First-principles data

Crystal	System	Method	Remark	Result
pristine W(110)	surface W atom (bonded to H and 10 W; level with the adsorbate-free surface's top heavy atom) beside intact adsorbed SiMe3(NEt2), coverage 0.88 per nm²	r2SCAN+rVV10	-	r(W-H) 2.20 Å; smallest bond length d(W–W) 2.68 Å; maximum bond distance r_max(W–W) 3.18 Å
TS2 for Si–Ge cleavage in Si(GeH3)(OH)2-GeH3 (SiGe cluster model) by F⁻ in water	6 further explicit waters, etchant at 1 mol/L, associative path; at this point: Si-Ge breaks	ωB97M-V/SMD//B3LYP-D4	-	WBI of the Si–Ge bond to the leaving group 0.34; IAO net charge q(Si) of the central atom 1.48 e; IAO charge on the leaving Ge -0.26 e
a single Pd adatom at a close-packed step of Mo(110)	-	transition-state theory on r2SCAN+rVV10	this method missed its lab check on barriers; the slab's magnetism may be an artefact	intralayer hop rate per path on the terrace, 25 °C 13000 s⁻¹; intralayer hop rate per path on the terrace, 100 °C 520000 s⁻¹; intralayer hop rate per path on the terrace, 250 °C 3.6e+07 s⁻¹; intralayer hop rate per path on the terrace, 400 °C 3.8e+08 s⁻¹
nickel interstitial in amorphous SrTiO3	charge +1, mean over cells' lowest sites	r2SCAN meta-GGA	a learned potential made the glass	net atomic charge of Ni from Bader analysis 0.70 e; total magnetization 1 μB